Calculations on a Zn atom (bonded to 4 O; 3.53 Å from the defect) at an O vacancy holding one H (charge +1; as H on metal; the missing O was bonded to 1 In, 1 Ga and 2 Zn; nearest metals Zn at 2.0 Å, Zn at 2.0 Å, In at 2.2 Å, Ga at 2.5 Å and Zn at 3.4 Å) in amorphous In-Ga-Zn-O (In:Ga:Zn = 1:1:2) with DFT-r2SCAN (remark: such values missed their lab check; a learned potential made the glass) yield a ⁶⁷Zn NMR quadrupolar coupling parameter C_Q of 18.2 MHz and an EFG asymmetry parameter η of 0.37.
With transition-state theory on optB88-vdW//r²SCAN+rVV10 (no better than guessing on published processes), we obtain for the initial uptake of MoCl5 with no inhibitor on bare Mo(110) versus bare amorphous HfO2 (precursor at 10 Pa) (remark: r2SCAN+rVV10 missed its lab check on sticking probabilities; first steps on ideal surfaces, not a film's selectivity; one patch of a glass that a learned potential made; this approach missed its lab check on selectivity; uptake on Mo(110) may be too high; uptake on bare HfO2 may be too high) a log10 of the uptake rate on Mo(110) over that on bare HfO2 (250 °C) of 0.0, a log10 of the uptake rate on Mo(110) over that on bare HfO2 (400 °C) of 0.0 and a log10 of the uptake rate on Mo(110) over that on bare HfO2 (550 °C) of 0.0.
With r²SCAN on HSE06 geometries, we obtain for a Mg(Si) center in beta-Si3N4 (charge -1, spin 1/2, about Cs symmetry, nucleus: N with 2 Si at 1.74 Å and 1 Mg at 2.01 Å, with the most spin) (remark: in a test radical the isotropic part was over 25% off the all-electron value) an isotropic hyperfine parameter A_iso of ¹⁴N of 42.7 MHz and a ¹⁴N anisotropic hyperfine constant b (A∥ = a + 2b) of 33.9 MHz.
Calculations on substitutional N on one Al site 2.8 Å below the Al-terminated RuAl(100) surface (nitrogen relaxes away from the ideal site) with RPBE on rescaled rev-vdW-DF2 geometries (remark: the same calculation in rev-vdW-DF2 missed its lab check on pure metals) yield a ΔE for host + NH3(g) → host with N in place of one Al + 3/2 H2(g) + Al(s) of 4.65 eV and an energy of the impurity at this site relative to the same kind of site 5.8 Å deep (negative means more stable here) of -0.31 eV.
With CCSD(T)//ωB97X-D3(BJ), we obtain for gaseous MoH2F3 (name: trifluorodihydridomolybdenum) (remark: not checked against measurements) a vertical IE of 9.70 eV, an ionization energy (adiabatic, cation rearranged) of 8.86 eV, an adiabatic electron affinity E_ea of 2.22 eV and a vertical detachment energy (VDE) of the anion of 3.46 eV.
Calculations on Er-substituted Pbca Hf0.5Zr0.5O2 (antipolar orthorhombic), Er/(all cations) = 6.25%, compensating O vacancy site fraction = 1.56% (σ = 0, single SQS configuration, Hf15Zr15Er2O63) with HSE06 on r²SCAN+rVV10 geometries (remark: not checked against measurements; 4f levels left out) yield an offset of the highest occupied level from that of the polar Pca2_1 phase, aligned at the anions of -0.10 eV and a CBM relative to the polar Pca21 phase's CBM, anion-aligned of 0.04 eV.
With DFT-r2SCAN, we obtain for RbHg2 (Imma) (lattice parameters a < b < c) an a of 5.356 Å, a lattice constant b of 8.390 Å and a c-axis lattice parameter of 9.297 Å.
With r²SCAN+rVV10, we obtain for an Ag monomer at a close-packed step on Mo(110) (remark: the slab's magnetism may be an artefact) a nearest-neighbor Mo distance at the step foot of 2.72 Å, a Bader net atomic charge at the bottom of the step of -0.31 e and a Hirshfeld local magnetic moment magnitude at the bottom of the step of 0.00 μ_B.